First-principles data

With SevenNet-0 (machine-learned potential), we obtain for HgCdSeTe (P3m1) a formation energy of -0.36 eV per atom.
Experiment gives MgS (Fm-3m) a formation enthalpy of -84.39 kcal/mol (298 K). With RPA@r²SCAN, we obtain for rocksalt magnesium sulfide (Fm3̄m) a formation energy of -1.83 eV per atom.